Computed values

When Li2Tl2SeTe (space group P4mm) is calculated with HSE06, the volume per atom is 26.5 Å³ per atom.